First-principles data

Li5Mg2Ag5 (C2/m) / r2SCAN / mean atoms-in-molecules (AIM) charge on Li: 0.85 e / mean atoms-in-molecules (AIM) charge on Mg: 1.28 e / mean atoms-in-molecules (AIM) charge on Ag: -1.36 e